Calculated properties

1. Cd2 P1 Sb3 Sn2 (C2), cadmium-site bismuth (Bi<sub>Cd</sub>), 25% Bi doping: HSE06 theoretical gap between filled and empty levels 0.000 eV
2. In1 Ru2 Ta1 (P4/mmm), indium-site zinc (Zn<sub>In</sub>), substitution level 1/8: HSE06 theoretical gap between filled and empty levels 0.000 eV
3. Sn2SiGe3 (P1), Sb substituting for Ge (site 3 of 6), 1 in 12: HSE06 theoretical gap between filled and empty levels 0.000 eV
4. Ru1 Si2 Ta2 (C2/m), ruthenium-site copper (Cu<sub>Ru</sub>), substitution level 1/6: HSE06 theoretical gap between filled and empty levels 0.000 eV
5. Ge4 Ni1 Pt1 Ru2 (Pm), ruthenium-site gold (Au<sub>Ru</sub>) (site 1 of 2), 25% Au doping: AM05 theoretical gap between filled and empty levels 0.000 eV
6. spinel Ni<sub>2</sub>GeO<sub>4</sub>, nickel-site selenium (Se<sub>Ni</sub>), substitution level 1/8: GAM theoretical gap between filled and empty levels 0.000 eV
7. As1 In2 P1 (Cm): PBEsol (remark: doubtful: it relaxed to a cell whose proportions differ from the given one's by over 8%) theoretical gap between filled and empty levels 0.053 eV
8. In7GaAs5Sb3 (Pm): optB88-vdW theoretical gap between filled and empty levels 0.000 eV
9. Ga7PAs2Sb4 (Cm), S substituting for As (site 2 of 2), 1 in 6: LDA theoretical gap between filled and empty levels 0.000 eV
10. C1 Ge7 Si8 (Pmm2): HSE06 theoretical gap between filled and empty levels 0.107 eV
11. In8 S1 Se4 Te3 (P3m1), neutral vacant indium site (Vac<sub>In</sub>) (site 3 of 8), 48-atom supercell: rVV10 (remark: doubtful: the moment doesn't fit the electron count, so bands are partly filled on this k-mesh) theoretical gap between filled and empty levels 0.000 eV
12. Hg4 S2 Se1 Te1 (I-42m): HSE03 theoretical gap between filled and empty levels 0.000 eV
13. As2 Ga1 In5 P4 (P3m1), neutral arsenic self-interstitial (As<sub>i</sub>), 36-atom supercell: HSE06 theoretical gap between filled and empty levels 0.000 eV
14. Fe1 Ge3 (P-1): HSE06 theoretical gap between filled and empty levels 0.195 eV, theoretical widest gap near the Fermi level 0.202 eV
15. Ge3 Si2 Sn1 (P-4m2), neutral vacant silicon site (Vac<sub>Si</sub>) (site 1 of 2), 24-atom supercell: PBEsol theoretical gap between filled and empty levels 0.000 eV
16. S8 Se2 Sn5 (P-3m1), tin-site bismuth (Bi<sub>Sn</sub>) (site 1 of 3), substitution level 1/15: LAK theoretical gap between filled and empty levels 0.000 eV
17. Al1 Ga5 P5 Sb1 (Pmm2), phosphorus-site tin (Sn<sub>P</sub>) (site 2 of 5), substitution level 1/20: DD-RSH-CAM theoretical gap between filled and empty levels 0.000 eV
18. B2 Ni1 O6 Si1 (R-3), nickel-site iron (Fe<sub>Ni</sub>), substitution level 1/7: HSE06 theoretical gap between filled and empty levels 3.502 eV, net spin moment of the cell 16 μB, largest spin moment on one atom 3.707 μB
19. Ag2 Ba1 Se3 Sn1 Te1 (P1), silver-site zinc (Zn<sub>Ag</sub>) (site 1 of 2), substitution level 1/8: HSE06 theoretical gap between filled and empty levels 0.000 eV
20. Bi1 F1 S1 (Pnma), neutral fluorine self-interstitial (F<sub>i</sub>), 24-atom supercell: GW (G₀W₀@r2SCAN) theoretical gap between filled and empty levels 1.320 eV
21. Cu4 Gd1 In1 (F-43m), gadolinium-site hafnium (Hf<sub>Gd</sub>), substitution level 1/4: HSE06 theoretical gap between filled and empty levels 0.000 eV
22. chalcopyrite CdGeAs<sub>2</sub> (I-42d): PBEsol theoretical gap between filled and empty levels 0.020 eV
23. Cd2 Hg1 Se1 Te2 (C2), neutral antisite mercury on the tellurium sublattice (Hg<sub>Te</sub>), 24-atom supercell: HSE06 (remark: doubtful: the k-points may have missed a band edge, or a crossing of bands) theoretical gap between filled and empty levels 0.056 eV
24. Bi1 Na2 Rb1 (Pmmn), bismuth-site arsenic (As<sub>Bi</sub>), 25% As doping: PBEsol theoretical gap between filled and empty levels 0.000 eV